NaMoSO(11-20) (R3m, No. 160), 6.1 Å slab | DFT-PBEsol (remark: doubtful: the cells may differ in a second way, such as a distortion that only some of them made, so their differences needn't come from the stated change) | surface energy 0.40 J/m²
BaSnO2(010) (P21/c, No. 14), 5.5 Å slab | DFT-PBEsol | surface energy 0.24 J/m²
TlIn(11-20) (R-3m, No. 166), 7.0 Å slab | DFT-r2SCAN (remark: doubtful: it includes the strain energy of another functional's geometry) | surface energy 0.34 J/m²
SrCu2Sb2(100) (P4/nmm, No. 129), 9.0 Å slab | DFT-r2SCAN | surface energy 0.66 J/m²
SnGeSb2Te5 (Cm), (010) surface, 12.2 Å film | SevenNet-l3i5 (machine-learned potential) | surface energy 0.07 J/m²
silver(111) (Fm-3m, No. 225), 9.6 Å slab | SCC-DFTB (tight binding) | surface energy 1.08 J/m² [measured: Ag (Fm-3m): mean surface energy 1.14 J/m² (crystal-vapor)]
α-strontium disilicide(001), 4.9 Å slab | PBE+D3(BJ) (remark: doubtful: it includes the strain energy of another functional's geometry) | surface energy 1.10 J/m²
TiIrSi2 (P21/m), (010) surface, 4.0 Å film | DFT-r2SCAN (remark: doubtful: it includes the strain energy of another functional's geometry) | surface energy 1.47 J/m²
CdZn3S4(11-20) (P3m1, No. 156), 5.9 Å slab | PET-OMat-S+D3(BJ) (machine-learned potential) | surface energy 0.61 J/m²
manganese arsenide(100) (Pnma, No. 62), 10.8 Å slab | DFT-PBEsol | surface energy 2.10 J/m²
FeTeS(100) (Pmn21, No. 31), 3.6 Å slab | AM05 (remark: doubtful) | surface energy 0.81 J/m²
pyrite-type CdS2(001) (Pa-3, No. 205), 9.4 Å slab | CHGNet 0.3.0+D3(BJ) (machine-learned potential) | surface energy 0.38 J/m²
InGaAl3As5 (R3m), (11-20) surface, 6.2 Å film | MACE-MPA-0 (machine-learned potential) | surface energy 0.57 J/m²
trigonal Te (P3121), (10-11) surface, 12.8 Å film | DFT-PBE (remark: doubtful: it includes the strain energy of another functional's geometry) | surface energy 0.25 J/m²
zinc-blende aluminum phosphide(110), 13.5 Å slab | SCAN (remark: doubtful: it includes the strain energy of another functional's geometry) | surface energy 1.06 J/m²
D019 WCo3(0001), 4.1 Å slab | EAM (force field) | surface energy 1.79 J/m²
Ru3Co2NiAl6(10-10) (P-3m1, No. 164), 10.7 Å slab | SevenNet-0 (machine-learned potential) | surface energy 2.45 J/m²
rhodium metal(111) (Fm-3m, No. 225), 19.7 Å slab | DFT-PBEsol | surface energy 2.44 J/m²
niobium arsenide(100) (I41md, No. 109), 6.9 Å slab | SCAN (remark: doubtful: it includes the strain energy of another functional's geometry) | surface energy 2.36 J/m²
NiPt(11-20) (P-6m2, No. 187), 9.4 Å slab | DFT-r2SCAN (remark: doubtful: it includes the strain energy of another functional's geometry) | surface energy 1.96 J/m²
vanadium nitride(11-20) (P63/mmc, No. 194), 5.5 Å slab | PET-MAD-S 1.6 (machine-learned potential) | surface energy 3.04 J/m²
cristobalite-type boron arsenate(100), 9.0 Å slab | PBE+D3 | surface energy 1.46 J/m²
FeB (Cmcm), (001) surface, 5.9 Å film | DFT-PBEsol | surface energy 3.45 J/m²
TaSiAs(100) (P4/nmm, No. 129), 5.2 Å slab | DFT (LDA) (remark: doubtful: it includes the strain energy of another functional's geometry) | surface energy 2.41 J/m²
CoCuSi4(11-20) (R-3m, No. 166), 3.9 Å slab | DFT-PBE | surface energy 1.18 J/m²
TiIrO4(010) (P21/c, No. 14), 9.7 Å slab | MACE-MPA-0 (machine-learned potential) | surface energy 1.13 J/m²
YScInN3(100) (C2/m, No. 12), 14.7 Å slab | DFT-PBEsol | surface energy 2.34 J/m²
HfTiO4 (C2/m), (100) surface, 15.1 Å film | PET-OMAD-S (machine-learned potential) | surface energy 1.04 J/m²
PtNiSiGe(100) (P21, No. 4), 10.8 Å slab | DFT-r2SCAN | surface energy 1.74 J/m²
MgAgAs-type YAuPb(110), 7.1 Å slab | DFT-r2SCAN (remark: doubtful: it includes the strain energy of another functional's geometry) | surface energy 1.14 J/m²
δ-AuSn (P63/mmc), (11-20) surface, 6.5 Å film | DFT (LDA) | surface energy 0.92 J/m²
Pb3SSeTe(100) (I4mm, No. 107), 8.7 Å slab | SevenNet-l3i5 (machine-learned potential) | surface energy 0.16 J/m²